First-principles data

## PaTlOS<sub>2</sub> in P4/nmm, No. 129
r2SCAN+rVV10 results
calculated density: 8.60 g/cm3
energy above the lowest-energy combination of other phases: 59 meV per atom
atomisation energy per atom: 5.58 eV atom⁻¹

## BePt<sub>2</sub>Ti<sub>3</sub> in P2<sub>1</sub>/m, No. 11
r2SCAN+rVV10 results
calculated density: 9.97 g/cm3
energy above the lowest-energy combination of other phases: 76 meV per atom
atomisation energy per atom: 5.88 eV atom⁻¹
N(E<sub>F</sub>): 0.70 per eV per atom

## V<sub>2</sub>BeSiO<sub>8</sub> in P-4, No. 81
DFT-r2SCAN results
calculated density: 2.14 g/cm3
atomisation energy per atom: 6.05 eV atom⁻¹

## Rb2LiCoF6 in Fm-3m
r2SCAN+U results
calculated density: 4.28 g/cm3
energy above the lowest-energy combination of other phases: -9 meV per atom

## Y2W3Si4 in P21/c
DFT-PBE results
calculated density: 9.22 g/cm3
energy above the lowest-energy combination of other phases: -42 meV per atom
atomisation energy per atom: 6.29 eV atom⁻¹
N(E<sub>F</sub>): 0.33 per eV per atom

## Li3P in R-3m
LAK results
calculated density: 1.56 g/cm3
energy above the lowest-energy combination of other phases: 104 meV per atom
expt.: Li3P (hexagonal, P63/mmc): density = 1.44 g/cm³ (calculated from X-ray cell)

## InCdS<sub>2</sub>Cl in P3m1, No. 156
vdW-DF-cx results
calculated density: 4.77 g/cm3

## Mg<sub>3</sub>PCl<sub>3</sub> in Pm-3m, No. 221
r2SCAN+rVV10 results
calculated density: 2.49 g/cm3
energy above the lowest-energy combination of other phases: 44 meV per atom
atomisation energy per atom: 3.53 eV atom⁻¹